DFT results

## niobium vanadium selenide NbVSe₅ [C2]
HSE06 results
remark: doubtful: the cell and its end members may not have kept one structure
enthalpy of mixing ΔH_mix from the C2/c end members Nb₂Se₅ and V₂Se₅: 188.7 meV atom⁻¹